Simulation summary

Within r²SCAN+rVV10, the reaction Te-O + H2O → Te-OH + H-O of one molecule with one Te-O bond in TeO2 (amorphous) (representative scissile bond of 1.86 Å, attacked Te center 4-fold coordinated by O, departing O 2-fold by Te with a bond angle of 156°) (remark: not checked against measurements; a learned potential made the glass) is found to have an energy of the molecule beside the bond before it reacts (relative to the free gas and the empty glass) of -0.43 eV.